Simulation summary

Calculations on a N_O center in PbSb2O6-type CaSb2O6 (2.08% N-doped) with r²SCAN yield a net spin moment of the cell of 1 μB and a largest spin moment on one atom of 0.706 μB.
Calculations on TiSiO4 (Pmn21) with SevenNet-l3i5 (machine-learned potential) yield a lowest optical phonon at the zone centre (negative if imaginary) of 129.2 cm⁻¹.
Calculations on Cd6SeTe5 (#8) with DFT-LDA yield a volume of 33 Å³/atom.
Calculations on the (001) surface of CoPdGeSi (P21) (9.4 Å film) with GGA-PBE yield a computed band gap of 0.0 eV.
Calculations on the (11-20) surface of NaBiS2 (R-3m) (6.0 Å film) with PET-OMat-S (machine-learned potential) yield a surface energy of 0.6 J/m2.
Calculations on L10 TiAl with GGA-PBE yield a volume of 16 Å³/atom.
Calculations on the (100) facet of Pb3Cd2Te5 (#12) (slab thickness = 19.2 Å) with GGA-PBEsol yield a surface energy of 0.4 J/m2.
Calculations on TaMo (Cmmm) with GGA-PBEsol yield a volume of 16 Å³/atom.